{"compound": "Ti2CN", "space_group": "I41/amd", "system": "vacancy-mediated calcium diffusion on the titanium sublattice, an ordered alloy", "method": "r²SCAN", "Bader charge on Ca at the saddle point [e]": 1.28, "μ(Ca) at the transition state [Bohr magnetons]": 0, "transition-state relaxation volume [Å^3]": 11.8, "shortest Ca-N interatomic distance at the saddle point [Å]": 2.23, "shortest Ca-C interatomic distance at the saddle point [Å]": 2.29}